[r2SCAN+rVV10] p(2×1)-O/Mo(110) (0.5 ML, threefold hollow), N atom (bonded to 3 H, and to Mo of the surface) of intact adsorbed NH3, at a coverage of 0.89/nm²: N–H bond length = 1.02 Å, adsorbate–substrate bond distance d(N–Mo) = 2.30 Å, height h above the top non-H atom of the adsorbate-free slab = 1.2 Å